Computed values

When the gas-phase EI fragmentation FeOF2 + e⁻ → [FeF2]⁺ + O + 2e⁻ is calculated with ωB97M-V//ωB97X-D3(BJ) (remark: not checked against measurements; the double hybrid and the other functionals disagree), the thermochemical threshold at 0 K is 12.81 eV. We ran CCSD(T)//ωB97X-D3(BJ) on the gas-phase dissociative electron attachment e⁻ + TaF2(NH2) → TaF2⁻ + NH2 (remark: not checked against measurements; a ground state's spin is unsure) and found that its thermochemical threshold at 0 K is 3.07 eV. When the gas-phase ion-pair formation e⁻ + As(vinyl)3 → As(vinyl)2⁺ + C2H3⁻ + e⁻ is calculated with B2GP-PLYP-D3(BJ)//ωB97X-D3(BJ) (remark: not checked against measurements), the thermochemical threshold at 0 K is 9.56 eV. We ran B2GP-PLYP-D3(BJ)//ωB97X-D3(BJ) on the ionizing collision of an electron with a free MnOBr molecule producing MnBr + O⁺ + 2e (remark: not checked against measurements) and found that its thermochemical threshold at 0 K is 17.41 eV. When the Cl⁻ + SnO⁺ ion-pair channel of gas-phase SnOCl under electron impact is calculated with r2SCAN-D4//ωB97X-D3(BJ) (remark: not checked against measurements), the thermochemical threshold at 0 K is 8.11 eV. When the gas-phase dissociative ionization e⁻ + GeH3(iPr) → GeH3 + iPr⁺ + 2 e⁻ is calculated with CCSD(T)//ωB97X-D3(BJ) (remark: not checked against measurements), the thermochemical threshold at 0 K is 10.49 eV. When the gas-phase DEA pathway of SnF2(NH2)2 with SnF2(NH2)⁻ as the ionic fragment and NH2 as the neutral fragment is calculated with ωB97M-V//ωB97X-D3(BJ) (remark: not checked against measurements), the thermochemical threshold at 0 K is -0.15 eV. We ran PBE0-D3(BJ)//ωB97X-D3(BJ) on the ionizing collision of an electron with a free HfFCl molecule producing HfCl + F⁺ + 2e (remark: not checked against measurements) and found that its thermochemical threshold at 0 K is 24.18 eV. When the gas-phase DEA pathway of Cr(OH)2 with Cr(OH)⁻ as the ionic fragment and OH as the neutral fragment is calculated with r2SCAN-D4//ωB97X-D3(BJ) (remark: not checked against measurements), the thermochemical threshold at 0 K is 3.52 eV. We ran CCSD(T)//ωB97X-D3(BJ) on the gas-phase EI fragmentation SiCl(NH3) + e⁻ → [Si(NH3)]⁺ + Cl + 2e⁻ (remark: not checked against measurements) and found that its thermochemical threshold at 0 K is 10.67 eV. When gas-phase negative ion formation via e⁻ + HfHCl2 → HfHCl⁻ + Cl is calculated with ωB97M-V//ωB97X-D3(BJ) (remark: not checked against measurements), the thermochemical threshold at 0 K is 4.36 eV. When the gas-phase dissociative electron attachment e⁻ + ZrF3(NMe2) → ZrF2(NMe2) + F⁻ is calculated with B2GP-PLYP-D3(BJ)//ωB97X-D3(BJ) (remark: not checked against measurements), the thermochemical threshold at 0 K is 3.29 eV. We ran r2SCAN-D4//ωB97X-D3(BJ) on the gas-phase dissociative ionization e⁻ + SnMe2(iPr) → SnMe2⁺ + iPr + 2 e⁻ (remark: not checked against measurements) and found that its thermochemical threshold at 0 K is 8.80 eV. We ran PBE0-D3(BJ)//ωB97X-D3(BJ) on the gas-phase dissociative ionization e⁻ + La(tBu)Cl2 → LaCl2⁺ + tBu + 2 e⁻ (remark: not checked against measurements) and found that its thermochemical threshold at 0 K is 8.33 eV. We ran ωB97M-V//ωB97X-D3(BJ) on the gas-phase ion-pair formation e⁻ + Ge(NCO)4 → Ge(NCO)3⁺ + NCO⁻ + e⁻ (remark: not checked against measurements) and found that its thermochemical threshold at 0 K is 8.66 eV. When the gas-phase dissociative electron attachment e⁻ + GaCl(NMe3) → Ga(NMe3) + Cl⁻ is calculated with CCSD(T)//ωB97X-D3(BJ) (remark: not checked against measurements), the thermochemical threshold at 0 K is 1.28 eV. When the gas-phase ion-pair formation e⁻ + Sn(OMe) → Sn⁺ + OCH3⁻ + e⁻ is calculated with PBE0-D3(BJ)//ωB97X-D3(BJ) (remark: not checked against measurements), the thermochemical threshold at 0 K is 8.77 eV. We ran r2SCAN-D4//ωB97X-D3(BJ) on the gas-phase dissociative electron attachment e⁻ + n-C3F7 → C3F6 + F⁻ (parent molecule: heptafluoropropyl radical) (remark: not checked against measurements) and found that its thermochemical threshold at 0 K is -0.57 eV. We ran PBE0-D3(BJ)//ωB97X-D3(BJ) on the ionizing collision of an electron with a free InBr2I molecule producing InBrI + Br⁺ + 2e (remark: not checked against measurements) and found that its thermochemical threshold at 0 K is 14.84 eV. When the gas-phase dissociative ionization e⁻ + Rh(C5Me5)(CO) → Rh(C5Me5) + CO⁺ + 2 e⁻ is calculated with r2SCAN-D4//ωB97X-D3(BJ) (remark: not checked against measurements; a ground state's spin is unsure), the thermochemical threshold at 0 K is 16.33 eV. When the gas-phase EI fragmentation pathway SiF2(NH3) + e⁻ → [SiF2]⁺ + NH3 + 2e⁻ is calculated with CCSD(T)//ωB97X-D3(BJ) (remark: not checked against measurements), the thermochemical threshold at 0 K is 11.38 eV. We ran B2GP-PLYP-D3(BJ)//ωB97X-D3(BJ) on the gas-phase ion-pair formation e⁻ + Zn(EtCp) → Zn⁺ + EtCp⁻ + e⁻ (remark: not checked against measurements) and found that its thermochemical threshold at 0 K is 8.20 eV. When the gas-phase EI fragmentation HfHF2 + e⁻ → [HfHF]⁺ + F + 2e⁻ is calculated with B2GP-PLYP-D3(BJ)//ωB97X-D3(BJ) (remark: not checked against measurements), the thermochemical threshold at 0 K is 14.19 eV. We ran r2SCAN-D4//ωB97X-D3(BJ) on the gas-phase dissociative ionization e⁻ + AlCl(OH) → AlCl + OH⁺ + 2 e⁻ (remark: not checked against measurements) and found that its thermochemical threshold at 0 K is 16.62 eV. We ran ωB97M-V//ωB97X-D3(BJ) on the gas-phase dissociative electron attachment e⁻ + InMeF → InF + CH3⁻ (remark: not checked against measurements) and found that its thermochemical threshold at 0 K is 0.46 eV. We ran B2GP-PLYP-D3(BJ)//ωB97X-D3(BJ) on the gas-phase dissociative electron attachment e⁻ + Ru(allyl)Br(CO) → RuBr(CO) + allyl⁻ (remark: not checked against measurements; a ground state's spin is unsure) and found that its thermochemical threshold at 0 K is 3.23 eV. We ran ωB97M-V//ωB97X-D3(BJ) on the OH⁻ + MoCl fragmentation channel in DEA to gaseous MoCl(OH) (remark: not checked against measurements) and found that its thermochemical threshold at 0 K is 2.33 eV. When the gas-phase EI fragmentation SiCl3(NSi2H6) + e⁻ → [SiCl2(NSi2H6)]⁺ + Cl + 2e⁻ is calculated with r2SCAN-D4//ωB97X-D3(BJ) (remark: not checked against measurements), the thermochemical threshold at 0 K is 11.65 eV. When the ionizing collision of an electron with a free ReI4 molecule producing ReI3 + I⁺ + 2e is calculated with ωB97M-V//ωB97X-D3(BJ) (remark: not checked against measurements; includes a large, rough spin-orbit shift), the thermochemical threshold at 0 K is 12.27 eV. When the ionizing collision of an electron with a free IrHF3 molecule producing IrHF2 + F⁺ + 2e is calculated with ωB97M-V//ωB97X-D3(BJ) (remark: not checked against measurements), the thermochemical threshold at 0 K is 20.25 eV. When the dipolar dissociation (DD) channel e⁻ + (CF3)2C=CH2 → F⁻ + [CF3C(CF2)CH2]⁺ + e⁻ (gas phase) (parent molecule: hexafluoroisobutene) is calculated with CCSD(T)//ωB97X-D3(BJ) (remark: not checked against measurements), the thermochemical threshold at 0 K is 9.74 eV. When the ionizing collision of an electron with a free SeS2 molecule producing SeS + S⁺ + 2e is calculated with ωB97M-V//ωB97X-D3(BJ) (remark: not checked against measurements; spin-contaminated), the thermochemical threshold at 0 K is 12.67 eV.